Simulation summary

At the r2SCAN meta-GGA level, the neutral Ga(Sc) defect in LaScNi2Ga2 (space group P-3m1) (24 atoms per supercell) shows an average DOS within approximately ±0.4 eV of the Fermi level of 0.659 states/eV per atom. At the DFT-LDA level, the As(S) defect in ordered Mg0.5Zn0.5S (space group P-4m2) (1 out of 16) shows a theoretical max. energy gap near EF of 1.388 eV and a theoretical HOMO-LUMO gap of 0.215 eV.